* MnAg2 in C2/m: r2SCAN total magnetic moment per atom 0.00 μ_B/atom
* Mn-Rh compound Mn3Rh in No. 115: r2SCAN total magnetic moment per atom 0.00 μ_B/atom
* γ-iron: MS-B86bl total magnetic moment per atom 2.71 μ_B/atom; vs measured: Fe (fcc, Fm-3m): saturation moment per atom 2.5 μB (film, metastable fcc, epitaxial, high-spin, lattice constant 3.65 A)
* Fe2Mg2OTe3 in No. 115, ↑↓↑↓ spin order: PBEsol total magnetic moment per atom 0.00 μ_B/atom
* PtNO2F6 in No. 65, +0.8% axial strain in the [010] direction: HSE06+D3(BJ) total magnetic moment per atom 0.10 μ_B/atom
* sodium lithium iridium oxide (Na2Li2IrO4) in No. 12: PBEsol total magnetic moment per atom 0.11 μ_B/atom
* magnesium aluminum iron sulfide (Mg2Al2FeS6) in No. 12: PBEsol total magnetic moment per atom 0.36 μ_B/atom
* Pt-Cu-Ni compound PtCuNi in No. 156: AM05 (remark: doubtful) total magnetic moment per atom 0.17 μ_B/atom